DFT results

Formula, Space group, Case, Method, Result
Y2TaNbO8, C2, +0.75% uniaxial strain along [001], DFT (PBEsol), cell parameter a 6.983 Å; lattice parameter b 10.88 Å; cell parameter along the c axis 5.084 Å; ρ 6.623 g/cm3; average nearest-neighbor distance 1.957 Å; d_min(O–first shell) 1.851 Å
WMo3S8, Imm2, -0.5% biaxial strain in the (010) plane, PBE+D3(BJ), cell parameter a 3.134 Å; lattice parameter b 24.21 Å; cell parameter along the c axis 5.429 Å; ρ 5.872 g/cm3; average nearest-neighbor distance 2.397 Å; d_min(S–first shell) 2.396 Å
TmCo4C4, P4_2/n, -, DFT (PBE), cell parameter a 6.992 Å; cell parameter along the c axis 3.589 Å
ordered Zr0.5Hf0.5WSi2, Pmm2, P = 4 GPa, DFT (r2SCAN), cell parameter a 3.222 Å; lattice parameter b 7.852 Å; cell parameter along the c axis 5.032 Å; ρ 9.777 g/cm3; average nearest-neighbor distance 2.575 Å